| crystal | case | functional | remark | result |
|---|---|---|---|---|
| hydroxylated monoclinic ZrO₂(-111) facet bearing 4.5 bridging OH groups per square nanometer | reaction O-H* + HfI4 → O-HfI3* + HI, 10 Pa gas pressure, 1.33 nm² cell | transition-state theory on r2SCAN+rVV10 | not checked against measurements; other bonds change too | E_a,des of the gaseous product at 250 °C (Arrhenius) 0.51 eV; log10 of the pre-exponential factor for product desorption in s⁻¹ at 250 °C 15.2; log10 of the desorption rate constant of the gaseous product in s⁻¹ at 250 °C 10.3 |
| a-Al₂O₃ with a surface OH coverage of 7.2 per nm² | reaction [C2H3O2]* + Mo(MeCp)(CO)2(NO) → [C2H3O2]Mo(MeCp)(CO)(NO)* + CO (Mo(MeCp)(CO)2(NO) = dicarbonyl(methylcyclopentadienyl)(nitrosyl)molybdenum) at a full inhibitor layer of acetic acid (bound by AcOH + OH* → C2H3O2* + H2O; 5.4 per nm²), less one molecule per cell,, 10 Pa gas pressure, 1.11 nm² cell | transition-state theory on optB88-vdW//r2SCAN+rVV10 | not checked against measurements; one patch of a glass that a learned potential made; the reference layer relaxed to a lower form; the slab has a lower form; with estimated vibrations | E_a,des of the gaseous product at 250 °C (Arrhenius) 0.17 eV; log10 of the desorption rate constant of the gaseous product in s⁻¹ at 250 °C 12.2 |
| amorphous SiO2 with 4.1 OH per nm² | reaction O-H* + Hf(NMe2)4 → O-Hf(NMe2)3* + HNMe2 (Hf(NMe2)4 = tetrakis(dimethylamido)hafnium) at a full inhibitor layer of butyl(dimethylamino)dimethylsilane (bound by SiMe2(nBu)(NMe2) + H* → SiC6H15* + C2H7N; 2.1 per nm²), less one molecule per cell,, 1.45 nm² cell, gas at 10 Pa | transition-state theory on ωB97M-V//r2SCAN+rVV10 | not checked against measurements; one patch of a glass that a learned potential made; the slab has a lower form; with estimated vibrations | E_a,des of the gaseous product at 250 °C (Arrhenius) 0.46 eV; log10 of the desorption rate constant of the gaseous product in s⁻¹ at 250 °C 12.4 |
| a-Ta₂O₅ with a surface OH coverage of 4.7 per nm² | reaction Mo(CO)6 → Mo(CO)5* + CO, 10 Pa gas pressure, 1.27 nm² cell | transition-state theory on rev-vdW-DF2//r2SCAN+rVV10 | not checked against measurements; one patch of a glass that a learned potential made; the slab has a lower form | E_a,des of the gaseous product at 250 °C (Arrhenius) 0.17 eV; log10 of the desorption rate constant of the gaseous product in s⁻¹ at 250 °C 12.6 |
| NH₂/NH-terminated amorphous Si₃N₄ (4.3 NH₂/nm², 4.3 NH/nm²) | reaction [C5H7O2]* + Mo(C6H6)2 → [C5H7O2]Mo(C6H6)* + C6H6 at a full inhibitor layer of acetylacetone (enol) (bound by Hacac + NH2* → C5H7O2* + NH3; 3.4 per nm²), 10 Pa gas pressure, 1.16 nm² cell | transition-state theory on rev-vdW-DF2//r2SCAN+rVV10 | not checked against measurements; its edge-sharing tetrahedra may be unusually reactive; one patch of a glass that a learned potential made; the slab has a lower form; with estimated vibrations | E_a,des of the gaseous product at 250 °C (Arrhenius) 0.37 eV; log10 of the desorption rate constant of the gaseous product in s⁻¹ at 250 °C 12.8 |
| a-TiO₂ with a surface OH coverage of 4.1 per nm² | reaction O-H* + RuCpEt(CO)2 → O-Ru(C5H5)(CO)2* + C2H6 (RuCpEt(CO)2 = dicarbonyl(cyclopentadienyl)(ethyl)ruthenium), 10 Pa gas pressure, 1.46 nm² cell | transition-state theory on optB88-vdW//r2SCAN+rVV10 | not checked against measurements; one patch of a glass that a learned potential made | E_a,des of the gaseous product at 250 °C (Arrhenius) 0.28 eV; log10 of the desorption rate constant of the gaseous product in s⁻¹ at 250 °C 11.7 |
| bare TiN(100) | reaction [C5H7O2]* + Mo(C6H6)2 → [C5H7O2]Mo(C6H6)* + C6H6 at a full inhibitor layer of acetylacetone (enol) (bound by Hacac → C5H7O2* + ½ H2; 3.4 per nm²), less one molecule per cell,, 1.78 nm² cell, gas at 10 Pa | transition-state theory on r2SCAN+rVV10 | not checked against measurements; with estimated vibrations | E_a,des of the gaseous product at 250 °C (Arrhenius) 0.34 eV; log10 of the pre-exponential factor for product desorption in s⁻¹ at 250 °C 15.9; log10 of the desorption rate constant of the gaseous product in s⁻¹ at 250 °C 12.6 |
| a-HfO₂ with a surface OH coverage of 6.7 per nm² | reaction C6H6N* + H* → aniline at a full inhibitor layer of aniline (bound by aniline + OH* → C6H6N* + H2O; 4.2 per nm²), 1.19 nm² of surface per supercell | transition-state theory on optB88-vdW//r2SCAN+rVV10 | r2SCAN+rVV10 missed its lab check on layers' densities and losses; one patch of a glass that a learned potential made; other bonds change too; with estimated vibrations | E_a,des of the gaseous product at 250 °C (Arrhenius) 1.43 eV; log10 of the desorption rate constant of the gaseous product in s⁻¹ at 250 °C 4.2 |